## BaNpRb₂Te₄ in P2/m
r2SCAN+rVV10 results
a-axis hole effective mass: 0.45 mₑ
hole effective mass along [010]: 3.0 mₑ

## AmCs₃O₆Sb₂ in P-3m1
r2SCAN meta-GGA results
m* of holes parallel to the (001) plane: 8.7 mₑ
c-axis hole mass m_h,c: 50 mₑ

## SrCaZnF6 in P-31c
r2SCAN meta-GGA results
m* of holes parallel to the (001) plane: 20 mₑ
c-axis hole mass m_h,c: 12 mₑ

## CrS₄Se₂W₂ in R3m
r2SCAN+rVV10 results
m* of holes parallel to the (001) plane: 0.73 mₑ
c-axis hole mass m_h,c: 1.2 mₑ

## Br₄InNaSr in Imma
r2SCAN+rVV10 results
hole effective mass along [010]: 0.51 mₑ
a-axis hole effective mass: 2.1 mₑ
c-axis hole mass m_h,c: 35 mₑ

## LiRhS2 in P-3m1
r2SCAN meta-GGA results
m* of holes parallel to the (001) plane: 1.1 mₑ
c-axis hole mass m_h,c: 1.8 mₑ

## Na2TbTmSe4 in P2/m
r2SCAN+rVV10 results
hole effective mass along [010]: 0.52 mₑ
a-axis hole effective mass: 0.52 mₑ
effective mass of holes along c*: 2.9 mₑ

## Cd₂S₄Si in I-42m
r2SCAN+rVV10 results
m* of holes parallel to the (001) plane: 1.1 mₑ
c-axis hole mass m_h,c: 0.72 mₑ